| formula | space group | case | experiment | method | remark | result |
|---|---|---|---|---|---|---|
| Sc3As2 | Pnma, no. 62 | - | - | r2SCAN meta-GGA | - | E_f -1.3 eV/atom |
| K2MnNb6Cl18 | R-3, no. 148 | 300 K | - | r2SCAN+U | - | median phonon mean free path for heat conduction 20 nm; median phonon group velocity (heat-carrying modes) 2.0 km/s; τ_median of heat-conducting phonons 7.3 ps |
| Ba2TiSnO6 | Fm-3m, no. 225 | - | - | r2SCAN meta-GGA | - | Ba phonon band center 116 cm-1; Ti phonon band center 295 cm-1; Sn phonon band center 215 cm-1; O phonon band center 384 cm-1 |
| TlBiPo2 | R-3m | - | - | r2SCAN+rVV10 | - | one-dimensional rms displacement of Tl atoms at 0 K 0.046 Å; one-dimensional rms displacement of Bi atoms at 0 K 0.040 Å; one-dimensional rms displacement of Po atoms at 0 K 0.037 Å |
| Ca3Nb4O12F2 | R-3m, no. 166 | - | - | r2SCAN meta-GGA | has imaginary modes; without LO-TO splitting | highest Γ-point phonon frequency 880 cm-1 |
| Sc2Rh5SiB2 | P4/mbm, no. 127 | - | - | HSE06 with spin–orbit coupling | - | intrinsic σ/τ along the a axis at 300 K 45 ×10¹⁸ per Ω m s; intrinsic σ/τ along the a axis at 600 K 45 ×10¹⁸ per Ω m s; intrinsic σ/τ along the a axis at 900 K 45 ×10¹⁸ per Ω m s; σ_cc/τ at zero doping and T = 300 K 660 ×10¹⁸ per Ω m s; σ_cc/τ at zero doping and T = 600 K 650 ×10¹⁸ per Ω m s; σ_cc/τ at zero doping and T = 900 K 630 ×10¹⁸ per Ω m s |
| K3MnCrO8 | R3m, no. 160 | - | - | r2SCAN meta-GGA | - | specific heat c_v at 298 K 0.700 J g⁻¹ K⁻¹ |
| Pd3Te2 | R32, no. 155 | - | - | PBEsol with spin–orbit coupling | - | transition temperature T_c calculated with μ* set to 0.10 0.00 K; transition temperature T_c calculated with μ* set to 0.16 0.00 K |
| ordered Mg0.5Zn0.5O | Pna21, no. 33 | n-type conduction | - | r2SCAN with spin–orbit coupling | - | Seebeck coefficient at 600 K and a carrier concentration of 1e+18 cm⁻³ -435 uV/K; Seebeck coefficient at 600 K and a carrier concentration of 1e+19 cm⁻³ -242 uV/K; Seebeck coefficient at 600 K and a carrier concentration of 1e+20 cm⁻³ -87 uV/K |
| ZrTeO5 | C2/c, no. 15 | 600 K | - | r2SCAN meta-GGA | - | median phonon mean free path for heat conduction 17 nm; median phonon group velocity (heat-carrying modes) 4.7 km/s; τ_median of heat-conducting phonons 3.1 ps |
| TiTaC2 | R-3m | - | - | r2SCAN meta-GGA | - | ω_p (E ∥ a) 6.3 eV; ω_p (E ∥ c) 6.5 eV |
| HfV2O7 | Pa-3 | electrons | - | r2SCAN with spin–orbit coupling | - | Seebeck coefficient at 900 K and a carrier concentration of 1e+18 cm⁻³ -729 uV/K; Seebeck coefficient at 900 K and a carrier concentration of 1e+19 cm⁻³ -531 uV/K; Seebeck coefficient at 900 K and a carrier concentration of 1e+20 cm⁻³ -334 uV/K; Seebeck coefficient at 900 K and a carrier concentration of 1e+21 cm⁻³ -147 uV/K |
| Mn11Pd21 | P4/mmm, no. 123 | 600 K | - | r2SCAN meta-GGA | - | frequency at 50% cumulative lattice thermal conductivity for 100 nm grains 65 cm-1; frequency at 90% cumulative lattice thermal conductivity for 100 nm grains 142 cm-1 |
| Y2Ni2Ga | Immm | - | - | r2SCAN meta-GGA | - | Y phonon band center 126 cm-1; Ni phonon band center 140 cm-1; Ga phonon band center 148 cm-1 |
| SrCaMnTe3 | Cmcm, no. 63 | - | - | r2SCAN+rVV10 and PBEsol+U | - | static dielectric constant 13 |
| Tb2Te4O11 | C2/c, no. 15 | 300 K | - | r2SCAN meta-GGA | - | a-axis κ_ph within one 100 nm crystallite 2.4 W m-1 K-1; grain-interior phonon thermal conductivity parallel to b at 100 nm grain size 1.8 W m-1 K-1; lattice thermal conductivity along the c axis within a single 100 nm grain 1.6 W m-1 K-1 |
| Ba4In6O13 | Iba2, no. 45 | - | - | HSE06 with spin–orbit coupling | - | undoped Seebeck coefficient at 900 K in the density-of-states scattering model -764 uV/K |
| grumiplucite (Bi2HgS4) | - | p-type transport | - | r2SCAN with spin–orbit coupling | The undoped crystal's own electrons and holes change the coefficient by 10 μV/K or more up to 10¹⁸ per cm³ at 900 K, and the second set's often at heavier doping and lower temperature too. Those values hang on the gap, and on giving electrons and holes the same relaxation time. r2SCAN usually makes a gap too narrow. HSE06 gives these bands a gap of 1.35 eV | Seebeck coefficient at 300 K and a carrier concentration of 1e+18 cm⁻³ 455 uV/K; Seebeck coefficient at 300 K and a carrier concentration of 1e+19 cm⁻³ 265 uV/K; Seebeck coefficient at 300 K and a carrier concentration of 1e+20 cm⁻³ 125 uV/K; Seebeck coefficient at 300 K and a carrier concentration of 1e+21 cm⁻³ 83 uV/K |
| SrNiP2O7 | P21/c, no. 14 | - | - | r2SCAN+U | - | rms vibrational amplitude of P in the a direction at 298 K 0.071 Å; P rms displacement from equilibrium along b, ⟨u_b²⟩^(1/2), at 298 K 0.069 Å; root mean square atomic displacement (P, ∥ c, 298 K) 0.070 Å; rms vibrational amplitude of O in the a direction at 298 K 0.096 Å; O rms displacement from equilibrium along b, ⟨u_b²⟩^(1/2), at 298 K 0.091 Å; root mean square atomic displacement (O, ∥ c, 298 K) 0.094 Å |
| stannite Cu2ZnGeS4 | I-42m | holes | - | r2SCAN with spin–orbit coupling | The undoped crystal's own electrons and holes change the coefficient by 10 μV/K or more up to 10¹⁹ per cm³ at 900 K, and the second set's often at heavier doping and lower temperature too. Those values hang on the gap, and on giving electrons and holes the same relaxation time. r2SCAN usually makes a gap too narrow. HSE06 gives these bands a gap of 1.64 eV | Seebeck coefficient at 300 K and a carrier concentration of 1e+18 cm⁻³ 544 uV/K; Seebeck coefficient at 300 K and a carrier concentration of 1e+19 cm⁻³ 349 uV/K; Seebeck coefficient at 300 K and a carrier concentration of 1e+20 cm⁻³ 173 uV/K; Seebeck coefficient at 300 K and a carrier concentration of 1e+21 cm⁻³ 68 uV/K |
| CuCoO2 delafossite | - | - | - | r2SCAN+U | - | phonon cutoff frequency 766 cm-1; maximum ω_LO(Γ) 766 cm-1; mean phonon frequency 416 cm-1; Debye temperature θ_D from the average phonon frequency 797 K; largest gap in the phonon spectrum 41 cm-1; zero-point energy (ZPE) 77.3 meV per atom |
| TaMoN | P4/nmm, no. 129 | - | - | PBEsol with spin–orbit coupling | - | transition temperature T_c calculated with μ* set to 0.10 0.72 K; transition temperature T_c calculated with μ* set to 0.16 0.00 K |
| vanadium(IV) oxide | Pbca, no. 61 | 300 K | - | r2SCAN+U | These force constants put the top of the spectrum at 813 cm⁻¹, where frozen waves give 856, so the fit is doubtful | a-axis κ_ph within one 100 nm crystallite 8.7 W m-1 K-1; grain-interior phonon thermal conductivity parallel to b at 100 nm grain size 7.5 W m-1 K-1; lattice thermal conductivity along the c axis within a single 100 nm grain 9.3 W m-1 K-1 |
| Ag2CuTaTe4 | P-42m, no. 111 | 300 K | - | r2SCAN+rVV10 | - | lattice contribution to the thermal conductivity 2.8 W m-1 K-1; lattice thermal conductivity κ_l in the absence of isotopic disorder 2.9 W m-1 K-1; phonon thermal conductivity κ_ph in grains of size 100 nm 1.3 W m-1 K-1; phonon thermal diffusivity 2.1 mm²/s; volumetric heat capacity at constant volume 1.35 MJ/(m³ K); heat-capacity-weighted anharmonic phonon linewidth as a percentage of frequency 1.9 |
| ordered Cr3Ga0.5Al0.5 | Pm-3, no. 200 | - | - | r2SCAN meta-GGA | - | phonon free energy at 50 K 37 meV per atom; phonon free energy at 100 K 35 meV per atom; phonon free energy at 200 K 20 meV per atom; phonon free energy at 298 K -4 meV per atom; phonon free energy at 600 K -122 meV per atom; phonon free energy at 1000 K -337 meV per atom |
| alpha-PbO2-type magnesium difluoride | - | - | bulk modulus 69 GPa (α-PbO2 type) | r2SCAN meta-GGA | - | pressure shift rate of the highest-frequency vibrational mode 6.7 cm-1/GPa; Gruneisen parameter of the highest phonon mode 1.29; γ_min for phonon modes with ω ≥ 50 cm-1 -0.8; modulus of volume elasticity 101 GPa |
| Al2TiCl8 | C2/c, no. 15 | - | - | r2SCAN+U+rVV10 | - | one-dimensional rms displacement of Al atoms at 0 K 0.059 Å; one-dimensional rms displacement of Ti atoms at 0 K 0.055 Å; one-dimensional rms displacement of Cl atoms at 0 K 0.066 Å |
| Sr2Mg2P3 | C2/m, no. 12 | p-type transport | - | r2SCAN with spin–orbit coupling | The undoped crystal's own electrons and holes change the coefficient by 10 μV/K or more up to 10¹⁹ per cm³ at 900 K, and the second set's often at heavier doping and lower temperature too. Those values hang on the gap, and on giving electrons and holes the same relaxation time. r2SCAN usually makes a gap too narrow. HSE06 gives these bands a gap of 1.10 eV | Seebeck coefficient at 900 K and a carrier concentration of 1e+18 cm⁻³ 166 uV/K; Seebeck coefficient at 900 K and a carrier concentration of 1e+19 cm⁻³ 413 uV/K; Seebeck coefficient at 900 K and a carrier concentration of 1e+20 cm⁻³ 238 uV/K; Seebeck coefficient at 900 K and a carrier concentration of 1e+21 cm⁻³ 48 uV/K |
| Ca2AsI | R-3m, no. 166 | n-type conduction | - | HSE06 with spin–orbit coupling | - | highest power factor normalised by the relaxation time at 300 K 10 ×10¹⁰ W/(m K² s); highest power factor normalised by the relaxation time at 600 K 28 ×10¹⁰ W/(m K² s); highest power factor normalised by the relaxation time at 900 K 49 ×10¹⁰ W/(m K² s) |
| ordered GeTe0.25Se0.75 | Pmn21, no. 31 | p-type transport | - | HSE06 with spin–orbit coupling | - | (PF/τ)_max (300 K, abs(S) ≥ 100 μV/K) 21 ×10¹⁰ W/(m K² s) |
| AgAlTeSe | Cc, no. 9 | p-type transport | - | r2SCAN with spin–orbit coupling | - | (PF/τ)_max (300 K, abs(S) ≥ 100 μV/K) 8.7 ×10¹⁰ W/(m K² s) |
| Pb3(AsO4)2 | P21/c | - | - | r2SCAN meta-GGA | - | max. polar LO freq. 881 cm-1 |